We ran PET-OMat-S (machine-learned potential) on a 2D sheet of GeSSe and found that its lowest optical phonon at the zone centre (negative if imaginary) is 127.0 cm⁻¹.
When wurtzite BeSe [P63mc] (-1.5% biaxial strain in the (0001) plane) is calculated with GGA-PBE, the energy relative to the unstrained cell is 6.776 meV/atom and the mean in-plane stress, positive in tension is -4.054 GPa.
We ran SevenNet-l3i5 (machine-learned potential) on Sc₂InN₃ [I4/mmm] and found that its bulk modulus is 185 GPa.
We ran r²SCAN on W₂Mo₂BP [P2₁] (+0.5% uniaxial strain along [100]) and found that its lattice constant a is 5.561 Å, its lattice constant b is 5.028 Å, its lattice constant c is 6.291 Å, its density is 11.82 g/cm³, its mean distance to the nearest neighbour is 2.281 Å and its shortest distance from W to its first shell of neighbours is 2.250 Å.
We ran PET-MAD-S 1.6 (machine-learned potential) on InB₅As₂Sb₄ [P3m1] and found that its formation energy is 0.24 eV/atom.
When CuPt-ordered Ga₂PAs (+2.25% biaxial strain in the (0001) plane) is calculated with GFN1-xTB (tight binding) (remark: without LO-TO splitting), the highest zone-center phonon is 301 cm-1.
We ran PET-OMat-S (machine-learned potential) on IrRuNi₂Si₄ [Pm] and found that its lowest optical phonon at the zone centre (negative if imaginary) is 121.0 cm⁻¹.
We ran GGA-PBE on HfTiO4 [I41/amd] and found that its volume is 10.2 Å³/atom.